DFT results

A N-for-O substitution in BaGeOF4 (Pbcm) was studied in r²SCAN with HSE06 band edges, where its unpaired electrons (charge +1) equals 0.00, its unpaired electrons (charge 0) equals 1 and its unpaired electrons (charge -1) equals 0.00.
Within r²SCAN+rVV10 with HSE06 band edges, Cl on S's site in ZrS2 (P63mc) (site 2a at 0 0 0.12) is found to have a unpaired electrons (charge +1) of 0.00 and a unpaired electrons (charge 0) of 1.
Within r²SCAN with HSE06 band edges, interstitial Sb in SbO2F (Cc) (remark: further charges may be stable) is found to have a unpaired electrons (charge +5) of 0.00, a unpaired electrons (charge +4) of 1, a unpaired electrons (charge +3) of 0.00 and a unpaired electrons (charge +1) of 0.00.
Interstitial H in In2MoO4(TeO3)2 (P21/c) was studied in r²SCAN+rVV10 with HSE06 band edges, where its unpaired electrons (charge +1) equals 0.00, its unpaired electrons (charge 0) equals 1 and its unpaired electrons (charge -1) equals 0.00.
Within r²SCAN with HSE06 band edges, interstitial Cu in CuNbO3 (P21/c) is found to have a unpaired electrons (charge +2) of 1 and a unpaired electrons (charge +1) of 0.00.
Within r²SCAN with HSE06 band edges, Br on O's site in K2(OH)Br (P21/m) is found to have a unpaired electrons (charge +1) of 0.00, a unpaired electrons (charge 0) of 1 and a unpaired electrons (charge -1) of 0.00.
An Al-for-Si substitution in Sr-hardystonite (strontium zinc silicate) was studied in r²SCAN with HSE06 band edges (remark: further charges may be stable), where its unpaired electrons (charge 0) equals 1 and its unpaired electrons (charge -1) equals 0.00.
Sn on As's site in SiAs4Se8 (F-43m) was studied in r²SCAN+rVV10 with HSE06 band edges, where its unpaired electrons (charge +1) equals 0.00, its unpaired electrons (charge 0) equals 1 and its unpaired electrons (charge -1) equals 0.00.